Simulation summary

Q: What does optB88-vdW//rev-vdW-DF2 give for CH2CHCH2O_ads on copper (111) (remark: the same calculation in rev-vdW-DF2 missed its lab check)?
A: The formation energy relative to CH4(g), H2O(g) and H2(g) is 3.25 eV.

Task: estimate the HSE06 (partly with r²SCAN force constants) + T-matrix and Boltzmann transport result for substitutional Mn on the Ga site (MnGa) in wurtzite GaN in P6_3mc (charge -1, 5 unpaired electrons, no free-carrier scattering, 1e20 defects/cm³, averaged over directions) (remark: the same calculation in r2SCAN missed its lab check on dopants that give free carriers; the defect's scattering is probably a little low; leaves out scattering by the defect's spin or reorientation).
Answer: κ_lat(200 K) 278 W/m-K, κ_lat(400 K) 133 W/m-K and κ_lat(600 K) 88.1 W/m-K

Q: What does r²SCAN give for oxygen vacancy (V_O) close to the interface between amorphous Al2O3 and amorphous InGaZn4O7 (2.6 Å into the amorphous InGaZn4O7 from interface 2, total charge 0, reaction: the O vacancy + H2 → 2 H on its cations) (remark: one path at one site in one model; not checked against measurements)?
A: The ΔE_TS vs. neutral site + H2(g) is 1.68 eV and the FS energy referenced to the separated reactants, neutral site and gas-phase H2 is 0.48 eV.

Q: What does rev-vdW-DF2 give for Ru(acac)2(CO)2 adsorbed on Ru(0001) precovered with 5.7 NH per nm² (1.59 nm² cell, acac: acetylacetonate)?
A: The nearest-neighbour distance from adsorbate Ru to surface Ru is 2.94 Å, the shortest C-Ru distance (adsorbate C, surface Ru) is 1.93 Å, the shortest O-Ru distance (adsorbate O, surface Ru) is 2.11 Å, the longest carbon-carbon bond length in the adsorbate is 1.51 Å, the d_max(Ru-O) within the adsorbate is 2.13 Å and the d_max(C-O) within the adsorbate is 1.36 Å.

Q: What does PBE0-D3(BJ)//ωB97X-D3(BJ) give for the gas-phase reaction e + OAc → CH3CO + O⁺ + 2e (parent molecule: the neutral radical of the acetato ligand) (remark: not checked against measurements)?
A: The 0 K thermochemical threshold energy is 18.33 eV.

Task: estimate the GGA-PBEsol result for randomly distributed substitutional Al on Hf sites in HfN in Fm-3m (5.8 per 100 lattice sites, or 12% of the Hf sites).
Answer: density 13.2 g/cm3 and relative volume difference from the pristine crystal with the same number of sites (uncertain by 0.5 percentage points or more) -2.4 %

Task: estimate the LAK on r²SCAN geometries result for an O atom (bonded to 1 In, 1 Ga and 1 Zn; 2.61 Å from the defect) at interstitial H (charge -1; as a hydroxyl; nearest metals Ga at 2.4 Å, In at 2.6 Å, Zn at 2.9 Å, Ga at 3.1 Å and Ga at 3.3 Å) in amorphous oxide with a metal composition of In:Ga:Zn = 1:1:2 (remark: such values missed their lab check; a learned potential made the glass; metals trap two of the electrons, and in HSE06 such forms are almost never as stable as charge +1; includes a lasting rearrangement of the glass; the sign means little, as η is near 1).
Answer: C_Q(¹⁷O) 4.19 MHz

Q: What does r²SCAN give for the recoil ejection of F from the surface of rearranged form of amorphous SiO2 with OH, then modified (added HF: 0.7 per nm²) (kick along the outward normal to the F atom, which has 1 F-Si bond to the surface and lies 1.47 Å below the highest atom, 1.45 nm² cell at 0 K) (remark: not checked against measurements; a learned potential made the glass)?
A: The frozen-geometry removal energy E_rem of neutral F is 7.09 eV.

As measured, ZnF2 (P42/mnm) has a formation enthalpy of -764.4 kJ/mol, or -2.641 eV/atom (298 K, fluorine bomb calorimetry).
Q: What does optB88-vdW//rev-vdW-DF2 give for rutile ZnF2 (remark: not checked against measurements)?
A: The formation energy from the elements is -2.5 eV/atom.

Task: estimate the r²SCAN result for O_i defect in amorphous In-Zn oxide, cation ratio In:Zn = 5:1 (at a site where it rests at charge 0 as a peroxide ion, with O bonded to In at 2.16 Å, In at 2.24 Å, and O bonded to In at 2.16 Å, In at 2.28 Å, Fermi level at the conduction band minimum, against ½O2) (remark: a learned potential made the glass; not checked against measurements, and a related check on crystals missed; a single hole may be bound too weakly; one site in one model; includes a lasting rearrangement of the glass).
Answer: formation energy in charge state -1 0.38 eV

Task: estimate the ωB97M-V//ωB97X-D3(BJ) result for gaseous FeCl2(CO)4 (name: tetracarbonyldichloroiron).
Answer: ground-state multiplicity 1

Task: estimate the HSE06-D3(BJ)//r²SCAN+rVV10 result for the reaction MoOF4 → MoOF3* + F* at a full inhibitor layer of acetylacetone (enol) (bound by Hacac + OH* → C5H7O2* + H2O; 3.6 per nm²), less one molecule per cell, on amorphous Al2O3 with 7.2×10¹⁴ OH/cm² (1.11 nm² cell) (remark: not checked against measurements; from a constrained structure, not a true saddle; one patch of a glass that a learned potential made; the slab has a lower form; the true top may be higher).
Answer: transition-state energy relative to the separated reactants -0.84 eV, activation barrier from the adsorbed state 0.32 eV and ΔE_TS = E_TS(with inhibitor) − E_TS(without inhibitor), best site on each surface -0.23 eV

Task: estimate the r²SCAN+rVV10 result for Pt cluster with 6 atoms on Al(111) (unreacted with the surface) (remark: this method missed its lab check; a larger cell may hold a lower, longer shape; rests on an intact structure that is metastable against reacting with the surface).
Answer: energy of the heaped or upright form less the flat-lying form 1.37 eV

Task: estimate the r²SCAN+rVV10 result for hydroxylated hexagonal La2O3(0001) (rearranged, surface OH) with 1.7 HCl/nm² adsorbed (1.20 nm² cell) (remark: a rebuilt layer, which a real surface needn't reach).
Answer: broken backbonds per supercell 6

Q: What does harmonic transition-state theory on rev-vdW-DF2 give for the reaction Al(N(CH3)2)(Cp)* → Al(Cp)* + N(CH3)2* on Al-terminated Al3Ta(110) (remark: this method missed its lab check on barriers)?
A: The log10 k_fwd (s⁻¹) at 200 °C is 1.5, the log10 k_fwd (s⁻¹) at 300 °C is 3.5, the log10 k_fwd (s⁻¹) at 400 °C is 5.0 and the log10 of the site-normalized backward rate constant in s⁻¹ at unit coverages, 300 °C is 6.8.

Q: What does harmonic transition-state theory on RPBE//rev-vdW-DF2 give for *SiClF2 → *SiF2 + *Cl on t-WSi2(112) (tetragonal phase, Si-terminated) (remark: the saddle has no imaginary mode on a rigid slab; the surface itself rearranges)?
A: The log10 k_fwd (s⁻¹) at 200 °C is 6.8, the log10 k_fwd (s⁻¹) at 300 °C is 7.7, the log10 k_fwd (s⁻¹) at 400 °C is 8.4 and the log10 of the site-normalized backward rate constant in s⁻¹ at unit coverages, 300 °C is 7.3.

Q: What does r²SCAN give for a Ga atom (bonded to 4 O; 3.19 Å from the defect) at interstitial H (charge -1; as H on metal; nearest metals In at 1.9 Å, Zn at 2.0 Å, In at 2.0 Å, Ga at 3.2 Å and In at 3.5 Å) in amorphous oxide with a metal composition of In:Ga:Zn = 4:1:1 (remark: such values missed their lab check; a learned potential made the glass; usually not the lowest form at this charge)?
A: The ⁷¹Ga QCC (C_Q) is 19.6 MHz and the EFG tensor asymmetry is 0.60.

Q: What does DFT-LDA give for the polar Pca2₁ phase of HfO2 with 12.5 cat.% Ce (stress-free, one quasi-random Hf28Ce4O64 cell)?
A: The mean static dielectric constant at fixed strain is 23.8, the static dielectric constant along the long a axis at fixed strain is 21.1, the b-axis static k value at fixed strain is 25.6 and the static dielectric constant along the polar c axis at fixed strain is 24.7.

Task: estimate the ωB97M-V//ωB97X-D3(BJ) (ωB97X-V for some structures) result for the gas-phase oxygen transfer Ni(PF3)3 + N2O → NiO(PF3)3 + N2 (remark: this method missed its lab check on transition metals' reaction enthalpies; a species has a lower, rearranged form; a species is a high-lying triplet, not what would really form).
Answer: enthalpy change from reactants to products at 298 K -43.2 kJ mol⁻¹, free enthalpy of reaction Δ_rG at 100 °C and 1 bar -50.8 kJ mol⁻¹, free enthalpy of reaction Δ_rG at 200 °C and 1 bar -52.5 kJ mol⁻¹, free enthalpy of reaction Δ_rG at 300 °C and 1 bar -54.2 kJ mol⁻¹ and free enthalpy of reaction Δ_rG at 400 °C and 1 bar -56.0 kJ mol⁻¹

Q: What does rev-vdW-DF2 give for Mo((CH3)3CN)2(CH3NCH2)(N(CH3)2) adsorbed on Mo(110) precovered with 24.0 B per nm² (1.75 nm² cell) (remark: the search may have missed a lower arrangement of the layer)?
A: The shortest Mo-B distance (adsorbate Mo, surface B) is 2.19 Å, the nearest-neighbour distance from adsorbate Mo to surface Mo is 3.38 Å, the shortest N-B distance (adsorbate N, surface B) is 1.46 Å, the d_max(Mo-N) within the adsorbate is 2.41 Å, the d_max(C-N) within the adsorbate is 1.53 Å and the longest carbon-carbon bond length in the adsorbate is 1.55 Å.

Q: What does DFT-LDA give for the polar Pca2₁ phase of HfO2 with 6.25 cat.% La and F on 3.12% of anion sites (stress-free, one quasi-random Hf30La2O62F2 cell)?
A: The mean static dielectric constant at fixed strain is 21.8, the static dielectric constant along the long a axis at fixed strain is 19.2, the b-axis static k value at fixed strain is 23.8 and the static dielectric constant along the polar c axis at fixed strain is 22.3.

Q: What does rev-vdW-DF2 on r²SCAN+rVV10 geometries give for one Kr atom in Si44N62H26 model of a-SiN:H with 20% hydrogen content (at one cell's bottleneck, in a ring of 6 Si and 6 N atoms, centred 0.92 Å from the nearest atom of the undisturbed glass, closest contact Kr to H 2.26 Å) (remark: not checked against measurements; the glass is a bond-switching model)?
A: The bottleneck energy of the easiest permeation path through the glass, relative to the permeant in vacuum is 5.10 eV and the diffusion activation energy E_D (maximum along the most favourable pathway through the glass, measured from the most stable site) is 5.49 eV.

Q: What does ωB97X-D3(BJ) give for gaseous TaCl2I⁺ (doublet, cation of: dichloroiodotantalum)?
A: The Hirshfeld atomic charge of Ta is 0.71 e, the Hirshfeld charge per Cl atom is 0.04 e, the Hirshfeld atomic charge of I is 0.21 e, the Hirshfeld ρ_s(Ta) is 1.00, the integrated spin density on each Cl atom (Hirshfeld partitioning) is 0.01 and the Hirshfeld ρ_s(I) is -0.01.

Task: estimate the transition-state theory on HSE06-D3(BJ)//r²SCAN+rVV10 result for the reaction N-H* + SiH3(NSi2H6) → N-SiH3* + disilazane (first ligand exchange) on β-Si3N4(0001) surface with 6.0 NH2/nm² and 6.0 NH/nm² (1.50 nm² cell) (remark: r2SCAN+rVV10 missed its lab check on barriers; a higher saddle may lie on the way; a lower path may exist).
Answer: decadic logarithm of the rate per available site in 1/s, from the gas phase over the barrier, at 1 Torr and 100 °C -4.7, decadic logarithm of the rate per available site in 1/s, from the gas phase over the barrier, at 1 Torr and 200 °C -3.9, decadic logarithm of the rate per available site in 1/s, from the gas phase over the barrier, at 1 Torr and 300 °C -3.3, decadic logarithm of the rate per available site in 1/s, from the gas phase over the barrier, at 1 Torr and 400 °C -2.9, log10 of the surface reaction rate constant in s⁻¹, starting from the adsorbed state, at 100 °C 0.0 and log10 of the surface reaction rate constant in s⁻¹, starting from the adsorbed state, at 200 °C 2.4

Task: estimate the transition-state theory on optB88-vdW//r²SCAN+rVV10 result for the reaction O-H* + Ru(EtCp)2 → O-Ru(EtCp)* + EtCpH (Ru(EtCp)2 = bis(ethylcyclopentadienyl)ruthenium) at a full inhibitor layer of bis(dimethylamino)dimethylsilane (bound by SiMe2(NMe2)2 + H* → SiC4H12N* + C2H7N; 3.1 per nm²), less one molecule per cell, on amorphous Ta2O5 with 4.7×10¹⁴ OH/cm² (1.27 nm² cell, gas at 10 Pa) (remark: not checked against measurements; no saddle was found; one patch of a glass that a learned potential made; the products lie above the transition state; the slab has a lower form; with estimated vibrations).
Answer: log10(r_net / s⁻¹) per site at 150 °C, competing reactions neglected -17.1, log10(r_net / s⁻¹) per site at 250 °C, competing reactions neglected -12.9 and log10(r_net / s⁻¹) per site at 350 °C, competing reactions neglected -10.2

Q: What does scalar-relativistic ωB97M-V give for an isolated As⁰–Tl⁰ atom pair (lowest electronic state found, relative to the separate atoms) (remark: not checked against measurements; lacks spin-orbit coupling, which matters here)?
A: The V(r = 1.8 Å) is 5.211 eV, the V(r = 2 Å) is 1.411 eV, the V(r = 2.2 Å) is -0.461 eV and the V(r = 2.4 Å) is -1.191 eV.

Task: estimate the LAK on r²SCAN geometries result for an O atom (bonded to 1 In, 1 Ga and 2 Zn at 1.87 to 2.27 Å) in amorphous oxide with a metal composition of In:Ga:Zn = 2:2:1 (defect-free, quenched sample 6) (remark: such values missed their lab check; a learned potential made the glass).
Answer: C_Q(¹⁷O) -3.48 MHz

Task: estimate the r²SCAN+rVV10 result for the reaction O-H* + MoO2Cl2 → O-MoO2Cl* + HCl (first ligand exchange) on hydroxylated In2O3 (bixbyite) (111), 3.4 bridging OH/nm^2 (1.78 nm² cell) (remark: not checked against measurements).
Answer: reaction energy ΔE, separated reactants → separated products -1.08 eV, overall reaction energy at the best site found, separated reactants to separated products -1.32 eV, reaction energy ΔE, separated reactants → adsorbed products (before desorption) -1.45 eV and desorption energy of the gas-phase product 0.37 eV

Q: What does ωB97X-D3(BJ) give for gaseous BF2(NH2)⁺ (doublet, cation of: aminodifluoroborane)?
A: The E_ZPE is 0.949 eV, the lowest vibrational frequency in the harmonic approximation is 116 1/cm and the highest normal-mode frequency (harmonic) is 3510 1/cm.

Task: estimate the r²SCAN result for a vacancy of O in MgO in Fm-3m (charge +2) (remark: such values missed their lab check, which had only other elements; the frozen core may make Mg's shifts 10 to 20% too large).
Answer: initial-state Mg 2p BE shift vs. the perfect crystal (avg. of 6 atoms, 2.3 Å from defect center) 1.05 eV

Q: What does scalar-relativistic Hartree-Fock give for an isolated Sc⁰–Hf⁰ atom pair (lowest electronic state found, spin-unrestricted) (remark: unlike r2SCAN's)?
A: The number of unpaired electrons (n_α − n_β) at r = 0.8 Å is 1, the number of unpaired electrons (n_α − n_β) at r = 1 Å is 3, the number of unpaired electrons (n_α − n_β) at r = 1.2 Å is 5, the number of unpaired electrons (n_α − n_β) at r = 1.3 Å is 5, the number of unpaired electrons (n_α − n_β) at r = 1.4 Å is 5 and the number of unpaired electrons (n_α − n_β) at r = 1.5 Å is 5.

Task: estimate the LAK on r²SCAN geometries result for a Ga atom (neighbours O at 1.82, 1.86 and 1.86 Å; nearest metal Zn at 2.96 Å; 2.03 Å from the defect) with the most spin in its sphere at an O vacancy holding one H (charge 0; as H on metal; the missing O was bonded to 1 In, 1 Ga and 1 Zn; nearest metals Ga at 2.0 Å, In at 2.0 Å, Zn at 2.1 Å, Zn at 2.8 Å and Ga at 3.0 Å) in a-InGaZnO4 (cooling rate 3 K/ps) (remark: a learned potential made the glass; it may ionize in a larger cell; this form is never the stable one in HSE06).
Answer: s-orbital spin population in the atom's PAW sphere 0.087 electrons, p contribution to the atom's net spin in its projector augmented-wave (PAW) sphere 0.085 electrons and local d spin magnetization in the PAW sphere 0.005 electrons